Computed values

[PBEsol + dilute-defect thermodynamics] LuSi (Cmcm, No. 63), Si-rich by 0.2 at.% (remark: the same calculation in r2SCAN missed its lab check on diffusion in compounds): effective activation energy at 300 °C of diffusion by the Lu vacancy, formation plus migration (along c) = 3.24 eV, effective activation energy at 300 °C of diffusion by the Si vacancy, formation plus migration (along c) = 4.30 eV, effective activation energy at 300 °C of diffusion by the Lu antisite-vacancy pair, formation plus migration (along c) = 11.37 eV, effective activation energy at 300 °C of diffusion by the divacancy, formation plus migration (along c) = 5.01 eV, effective activation energy at 300 °C of diffusion by the Lu interstitial, formation plus migration (along c) = 8.84 eV, effective activation energy at 300 °C of diffusion by the Si interstitial, formation plus migration (along c) = 2.93 eV
[r2SCAN + dilute-defect thermodynamics] Al3Lu (Pm-3m), 0.2 at.% excess Lu (remark: this method missed its lab check on diffusion in compounds; a lower path may exist): effective activation energy at 300 °C of diffusion by the Lu vacancy, formation plus migration = 7.03 eV, effective activation energy at 300 °C of diffusion by the Al antisite-vacancy pair, formation plus migration = 10.68 eV, effective activation energy at 300 °C of diffusion by the divacancy, formation plus migration = 5.70 eV, effective activation energy at 300 °C of diffusion by the Lu interstitial, formation plus migration = 2.70 eV